{"formula": "SnPb2SiGe4", "sg": "No. 38", "case": "+1.5% biaxial strain in the (010) plane", "xc": "DFT-LDA", "remark": "doubtful: the average over energy may be far from the value at the Fermi level itself, and can even change the other way", "density of electronic states g(E) within roughly 0.2 eV on either side of the Fermi level [states/eV per atom]": 0.074}
{"formula": "AlRh", "sg": "C2/m", "xc": "DFT (PBE)", "density of electronic states g(E) within roughly 0.2 eV on either side of the Fermi level [states/eV per atom]": 0.504, "mean Fermi velocity ⟨v_F⟩ [10⁵ m/s]": 5.071, "intraband plasma frequency ω_p (isotropic average) [eV]": 5.421, "mean ρ_0 × λ over crystal directions [10⁻¹⁶ Ω m²]": 9.950}
{"formula": "Zr2NbCN2", "sg": "No. 44", "xc": "DFT (PBEsol)", "density of electronic states g(E) within roughly 0.2 eV on either side of the Fermi level [states/eV per atom]": 0.330}
{"formula": "AgZnN", "sg": "No. 194", "xc": "DFT (PBEsol)", "density of electronic states g(E) within roughly 0.2 eV on either side of the Fermi level [states/eV per atom]": 0.119}
{"formula": "L12 Pt3Pb", "sg": "No. 221", "xc": "DFT-LDA", "density of electronic states g(E) within roughly 0.2 eV on either side of the Fermi level [states/eV per atom]": 0.276, "mean Fermi velocity ⟨v_F⟩ [10⁵ m/s]": 3.116}
{"formula": "TaN", "sg": "P-62m", "case": "+3% biaxial strain in the (0001) plane", "xc": "DFT (PBE)", "remark": "doubtful", "density of electronic states g(E) within roughly 0.2 eV on either side of the Fermi level [states/eV per atom]": 0.103}
{"formula": "SnS2", "sg": "No. 194", "xc": "PBE+D3(BJ)", "remark": "doubtful", "density of electronic states g(E) within roughly 0.2 eV on either side of the Fermi level [states/eV per atom]": 0.137}
{"formula": "NaNdBiI", "sg": "No. 123", "xc": "DFT (PBE)", "remark": "doubtful: the run may have ended in a false, metastable or unconverged electronic or spin state", "density of electronic states g(E) within roughly 0.2 eV on either side of the Fermi level [states/eV per atom]": 4.346, "mean Fermi velocity ⟨v_F⟩ [10⁵ m/s]": 0.367, "spin polarisation of the electronic states near the Fermi level [%]": 96.73, "maximum local spin moment [μB]": 3.137}
{"formula": "T-La2CuO4", "sg": "I4/mmm", "case": "+3.6% biaxial strain in the (110) plane, other dimensions held", "xc": "DFT (PBE)", "density of electronic states g(E) within roughly 0.2 eV on either side of the Fermi level [states/eV per atom]": 0.174, "strain-induced change in total energy [meV atom⁻¹]": 33.62, "average in-plane normal stress (+ tensile, − compressive) [GPa]": 10.06}
{"formula": "Ti2W2IrCu3", "sg": "No. 107", "xc": "LDA (VWN)", "density of electronic states g(E) within roughly 0.2 eV on either side of the Fermi level [states/eV per atom]": 0.757}
{"formula": "NiO", "case": "sheet, -2.4% uniaxial strain in its plane, at right angles to a shortest lattice vector", "xc": "RPBE", "density of electronic states g(E) within roughly 0.2 eV on either side of the Fermi level [states/eV per atom]": 0.632, "spin polarisation of the electronic states near the Fermi level [%]": -49.09, "maximum local spin moment [μB]": 1.012, "strain-induced change in total energy [meV atom⁻¹]": 6.552, "uniaxial membrane stress (negative in compression) [N/m]": -2.497}
{"formula": "IrPdNiSi6", "sg": "No. 44", "xc": "r2SCAN meta-GGA", "density of electronic states g(E) within roughly 0.2 eV on either side of the Fermi level [states/eV per atom]": 0.163}
{"formula": "rocksalt SnAs", "sg": "No. 225", "case": "at 3 GPa", "xc": "r2SCAN meta-GGA", "density of electronic states g(E) within roughly 0.2 eV on either side of the Fermi level [states/eV per atom]": 0.291, "mean Fermi velocity ⟨v_F⟩ [10⁵ m/s]": 15.69}
{"formula": "IrCu2", "sg": "No. 164", "case": "-4.5% biaxial strain in the (0001) plane", "xc": "SCAN", "density of electronic states g(E) within roughly 0.2 eV on either side of the Fermi level [states/eV per atom]": 0.545}
{"formula": "RhNiCuAl", "sg": "No. 99", "xc": "LAK", "density of electronic states g(E) within roughly 0.2 eV on either side of the Fermi level [states/eV per atom]": 0.637}
{"formula": "C15 ScNi2", "xc": "DFT (PBEsol)", "density of electronic states g(E) within roughly 0.2 eV on either side of the Fermi level [states/eV per atom]": 0.769}
{"formula": "delta-Ni5Ga3", "xc": "r2SCAN meta-GGA", "density of electronic states g(E) within roughly 0.2 eV on either side of the Fermi level [states/eV per atom]": 0.456}
{"formula": "GaCrP", "sg": "P-62m", "xc": "DFT (PBEsol)", "density of electronic states g(E) within roughly 0.2 eV on either side of the Fermi level [states/eV per atom]": 0.786, "spin polarisation of the electronic states near the Fermi level [%]": -3.42, "maximum local spin moment [μB]": 0.433}
{"formula": "WMoCuAl5", "sg": "No. 123", "case": "+1.5% biaxial strain in the (110) plane", "xc": "DFT (PBE)", "remark": "doubtful", "density of electronic states g(E) within roughly 0.2 eV on either side of the Fermi level [states/eV per atom]": 0.135}
{"formula": "HfVAsP", "sg": "No. 44", "xc": "r2SCAN meta-GGA", "density of electronic states g(E) within roughly 0.2 eV on either side of the Fermi level [states/eV per atom]": 0.333, "mean Fermi velocity ⟨v_F⟩ [10⁵ m/s]": 2.398, "spin polarisation of the electronic states near the Fermi level [%]": -10.70, "maximum local spin moment [μB]": 1.000}
{"formula": "Li2H2PCl", "sg": "No. 38", "xc": "PBE+D3(BJ)", "density of electronic states g(E) within roughly 0.2 eV on either side of the Fermi level [states/eV per atom]": 0.093}
{"formula": "AuPd3", "sg": "Pm-3m", "case": "on the lattice of AuAg3", "xc": "DFT-LDA", "density of electronic states g(E) within roughly 0.2 eV on either side of the Fermi level [states/eV per atom]": 1.398}
{"formula": "η2-AlCu", "sg": "C2/m", "case": "started as C2/m", "xc": "DFT (PBEsol)", "density of electronic states g(E) within roughly 0.2 eV on either side of the Fermi level [states/eV per atom]": 0.204}
{"formula": "Zr3VC4", "sg": "No. 221", "case": "+1% biaxial strain in the (110) plane", "xc": "DFT-LDA", "density of electronic states g(E) within roughly 0.2 eV on either side of the Fermi level [states/eV per atom]": 0.341, "strain-induced change in total energy [meV atom⁻¹]": 4.058, "average in-plane normal stress (+ tensile, − compressive) [GPa]": 5.460}